Task: estimate the PBEsol result for ordered LiIn0.5Ga0.5Se2 (space group I-42m) (remark: doubtful).
Answer: mean electronic relative permittivity 6.258 and long-wavelength refractive index (mean over directions) 2.502

Q: What does PBEsol give for SrCdF4 (space group Cmc21)?
A: The mean electronic relative permittivity is 2.441 and the long-wavelength refractive index (mean over directions) is 1.562.

Task: estimate the PBEsol result for KCdP (space group P4/nmm) (remark: doubtful).
Answer: mean electronic relative permittivity 9.350, mean lattice thermal conductivity at 300 K 2.704 W/(m K), lattice thermal conductivity across the c axis at 300 K 3.312 W/(m K), lattice thermal conductivity along the c axis at 300 K 1.490 W/(m K), mean lattice thermal conductivity at 300 K with a single isotope of each element 2.736 W/(m K) and long-wavelength refractive index (mean over directions) 3.058

Q: What does PBEsol give for zinc-blende beryllium telluride?
A: The mean electronic relative permittivity is 7.540, the long-wavelength refractive index (mean over directions) is 2.746 and the birefringence (extraordinary less ordinary index) is 0.000.
Experimentally, it has an electronic permittivity of 7 (zinc blende, 298 K, infrared reflection) and a refractive index of 2.65 (at 589 nm).

Task: estimate the r2SCAN+D3(BJ) result for ordered Mg0.4Cd0.6S0.2Se0.8 (space group R3m).
Answer: mean electronic relative permittivity 5.336 and long-wavelength refractive index (mean over directions) 2.310

Q: What does PBEsol give for ordered Mg0.5Zn0.5GeP2 (space group I-4) (lattice fixed to that of MgCdGe2P4) (remark: doubtful)?
A: The mean electronic relative permittivity is 11.65 and the long-wavelength refractive index (mean over directions) is 3.413.

Task: estimate the r²SCAN result for Y3CuO6 (space group P2/m).
Answer: mean electronic relative permittivity 5.155 and long-wavelength refractive index (mean over directions) 2.270

Q: What does r²SCAN give for ordered Cs0.5K1.5AuBi (space group Pm) (remark: doubtful)?
A: The mean electronic relative permittivity is 7.698 and the long-wavelength refractive index (mean over directions) is 2.775.

Task: estimate the PBEsol result for Mg2AlNbO6 (space group Fm-3m).
Answer: mean electronic relative permittivity 4.725, onset of strong absorption (10 per μm) 3.531 eV, reflectance at 589 nm 17.31 %, refractive index at 589 nm 2.425, extinction coefficient at 589 nm 0.001 and refractive index at 193 nm 1.461

Q: What does PBEsol give for Fr2Tl3InCl6 (space group Amm2)?
A: The mean electronic relative permittivity is 3.726 and the long-wavelength refractive index (mean over directions) is 1.930.

Q: What does LDA give for MgAl2GeN4 (space group I-42m)?
A: The mean electronic relative permittivity is 4.777, the long-wavelength refractive index (mean over directions) is 2.186 and the birefringence (extraordinary less ordinary index) is 0.048.

Q: What does PBEsol give for Ga2BP3 (space group Cmc21)?
A: The mean electronic relative permittivity is 10.98 and the long-wavelength refractive index (mean over directions) is 3.313.